Q: What does PBEsol give for Zn substituting for Ir (site 1 of 2) in NbIr (Pmma) (1 in 12)?
A: The substitutional energy is 1.01 eV.

Q: What does HSE06 give for a neutral vacancy on the palladium sublattice (VPd) (site 3 of 3) in La<sub>2</sub>Pd<sub>4</sub>GeAs<sub>3</sub> (P-4m2) (30-atom cell, chemical potentials of the pure elements) (remark: doubtful: it includes the strain energy of another functional's geometry)?
A: The formation enthalpy is 1.85 eV.

Q: What does optB88-vdW give for Zn substituting for In (site 2 of 3) in In3Ga5N8 (Cm) (1 in 6) (remark: doubtful: it includes the strain energy of another functional's geometry)?
A: The substitutional energy is 0.89 eV.

Task: estimate the HSE06 result for the (110) surface of ScPdNiGa (F-43m) (4.3 Å thin film).
Answer: computed E<sub>g</sub> 0.00 eV

Q: What does OFR2 give for silicon substituting for carbon (SiC) (site 2 of 2) in HfNb<sub>2</sub>Ti<sub>3</sub>C<sub>6</sub> (C2/m) (1 out of 18) (remark: doubtful: it includes the strain energy of another functional's geometry)?
A: The substitutional energy is 3.30 eV.

Task: estimate the HISS result for the (010) surface of CuZn<sub>3</sub>Ga (Cmcm) (17.2 Å thin film).
Answer: DOS within ~0.2 eV of E<sub>F</sub> 0.208 states/eV per atom

Task: estimate the r²SCAN+SOC result for Ta<sub>2</sub>TiC<sub>2</sub>Si (I4mm).
Answer: DOS within ~0.4 eV of E<sub>F</sub> 0.280 states/eV per atom

Q: What does PBEsol give for the (001) surface of W<sub>2</sub>Mo (Cmcm) (11.1 Å thin film)?
A: The γ<sub>surf</sub> is 3.44 J/m2.

Q: What does PET-OMAD-S (machine-learned potential) give for Cd<sub>2</sub>Hg<sub>2</sub>Zn<sub>4</sub>SeS<sub>7</sub> (Pm)?
A: The bulk modulus is 64 GPa.

Q: What does PBEsol give for Sr<sub>2</sub>LaFeO<sub>6</sub> (Fm-3m) (remark: not the ground state)?
A: The elastic stiffness c11 is 265.1 GPa, the elastic stiffness c12 is 77.34 GPa and the highest spin moment of any atom is 2.408 μB.

Q: What does MS1 give for a 2D sheet of Ta<sub>2</sub>W<sub>2</sub>S<sub>7</sub>Se (Cm) (1 monolayer) (remark: doubtful)?
A: The CBM depth below vacuum is 5.68 eV.

Task: estimate the r2SCAN result for CaFeC (P4/nmm).
Answer: computed E<sub>g</sub> 0.00 eV

Q: What does mBJ give for In<sub>3</sub>Al<sub>2</sub>GaSb<sub>6</sub> (P31m)?
A: The effective mass of electrons is 0.08 m₀.

Q: What does HSE06 give for a neutral vacancy on the vanadium sublattice (v<sub>V</sub>) (12-fold site) in TiVCSi (Pmm2) (32 atoms/cell) (remark: doubtful: the average over energy may be far from the value at the Fermi level itself, and can even change the other way)?
A: The DOS within ~0.4 eV of E<sub>F</sub> is 0.434 states/eV per atom.

Task: estimate the LDA result for Zr<sub>2</sub>IrCo (P4/mmm) (remark: not the ground state).
Answer: DOS within ~0.4 eV of E<sub>F</sub> 1.023 states/eV per atom, spin polarization ratio near the Fermi energy -5.36 % and highest spin moment of any atom 0.705 μB

Task: estimate the PBEsol result for Ti3WIr2 (P4/mmm).
Answer: mean atomic volume 14.9 A^3/atom

Q: What does PBEsol give for MgBePb<sub>2</sub>P<sub>4</sub> (I-4)?
A: The computed E<sub>g</sub> is 0.23 eV.

Q: What does r2SCAN give for a neutral tellurium-on-sulfur antisite (TeS) in Pb<sub>4</sub>SSe<sub>2</sub>Te (P-1) (32 atoms/cell)?
A: The average outward displacement of the defect's nearest neighbors is 0.154 angstrom and the maximum change in position of a host atom is 0.173 angstrom.

Task: estimate the BEEF-vdW result for molybdenum substituting for iron (MoFe) (next to 2 Fe and 6 Si) in Fe<sub>2</sub>Si (P-3m1) (1 out of 24).
Answer: DOS within ~0.4 eV of E<sub>F</sub> 0.723 states/eV per atom, spin polarization ratio near the Fermi energy 12.42 %, net spin magnetic moment per cell 26.27 μB and highest spin moment of any atom 2.599 μB

Task: estimate the r²SCAN+rVV10 result for an iron substitutional (FeW) (12-fold site) in A15 W (1 out of 32).
Answer: substitutional energy 0.53 eV

Task: estimate the r2SCAN result for the (11-20) surface of TaNiSi (R-3m) (3.9 Å film).
Answer: DOS within ~0.2 eV of E<sub>F</sub> 0.865 states/eV per atom

Task: estimate the HSE06 result for the (110) surface of Ti<sub>3</sub>Ge (Cmcm) (10.0 Å thin film).
Answer: electron work function 3.56 eV

Task: estimate the optB88-vdW result for the (10-10) surface of Pt<sub>2</sub>Ag (P-3m1) (11.9 Å thin film).
Answer: DOS within ~0.2 eV of E<sub>F</sub> 1.025 states/eV per atom

Q: What does PBEsol give for LaAuGaAl2 (Imm2)?
A: The Debye characteristic temperature from elastic data is 304.5 K.

Task: estimate the LDA result for CaScMg<sub>4</sub>Cu<sub>4</sub> (P-1) (remark: doubtful: the cell and its end members may not have kept one structure).
Answer: mixing energy relative to CaMg<sub>2</sub>Cu<sub>2</sub> and ScMg<sub>2</sub>Cu<sub>2</sub> in the C2/m structure 42.72 meV per atom

Q: What does PBEsol give for Sr<sub>8</sub>Ca (I4/mmm)?
A: The formation enthalpy is 0.00 eV/atom.

Q: What does r2SCAN give for Na substituting for Sr in SrPt4Ga2Al (R-3m) (1 in 4)?
A: The DOS within ~0.4 eV of E<sub>F</sub> is 0.348 states/eV per atom.

Task: estimate the r2SCAN result for a neutral Sr interstitial in SrZr2Pt2 (I4/mmm) (25-atom cell, from the pure elements).
Answer: formation enthalpy 3.68 eV

Q: What does r²SCANh give for sulfur substituting for oxygen (SO) (site 3 of 4) in γ-Y<sub>2</sub>Si<sub>2</sub>O<sub>7</sub> (doped with 2.38% sulfur) (remark: doubtful: the cell isn't fully relaxed)?
A: The computed width of the largest electronic gap close to E<sub>F</sub> is 5.930 eV and the computed energy of the lowest unoccupied state relative to the highest occupied state is 5.930 eV.

Task: estimate the r2SCAN result for Ta substituting for Hf (site 2 of 2) in Hf3Ti4C7 (R-3m) (11.1% Ta).
Answer: DOS within ~0.4 eV of E<sub>F</sub> 0.135 states/eV per atom

Task: estimate the r2SCAN result for the (010) surface of Ca<sub>6</sub>Pd<sub>5</sub>Ag (Cmmm) (14.9 Å thin film) (remark: doubtful).
Answer: DOS within ~0.2 eV of E<sub>F</sub> 0.316 states/eV per atom

Task: estimate the r2SCAN result for Ta<sub>2</sub>NiAl<sub>3</sub> (P6<sub>3</sub>/mmc).
Answer: mean atomic volume 14.6 A^3/atom